formula & case & method & remark & (+1/-1) charge transition level above the VBM of Si0.25Ge0.75 [eV] \\
\hline
a regular Si-Si bond with added H near the interface of SiO2 on relaxed Si0.25Ge0.75(001) & 0.7 Å into the Si0.25Ge0.75 from interface 2 & TASK & one site in one model; the passivant doesn't stay bonded at the defect; the defect moves or rebonds away from this site; its rebonding leaves an atom further out short of a bond; the same calculation in HSE06 missed its lab check & 0.28 \\